Calculated properties

NiVSi (F-43m, no. 216), neutral vanadium self-interstitial, 24-atom supercell, elemental reference states; WC (remark: doubtful: it includes the strain energy of another functional's geometry); formation energy 0.00 eV
2H-ZnS (10-10) surface, 10.0-Å-thick slab; DFT-PBE; calculated smallest direct gap 2.237 eV; vs expt.: bulk ZnS (2H, P63mc): band gap 3.91 eV (2 K, gap at Gamma)
BaSr3Sn4O12 (Im-3m); DFT-PBEsol; mean electron effective mass 0.18 m_e
Au2In3Sb (R3m); DFT-PBEsol; density of states within about 0.4 eV of the Fermi level 0.365 states/eV per atom
ordered Mg₀.₂₅Cd₀.₅Zn₀.₂₅Te₀.₇₅Se₀.₂₅ (P1, no. 1); DFT-PBEsol; calculated band gap 1.05 eV
K2CdZnBi2 (P-6m2), (11-20) surface, 9.6 Å film; DFT-HSE06; ionization energy 4.15 eV
PtNi₃Ge₂Si₂ (Pm, no. 6); DFT-PBE; formation energy -0.44 eV/atom
InBP₂ (P-4m2, no. 115); DFT-PBE; lattice constant a 3.585 Å; lattice constant c 5.611 Å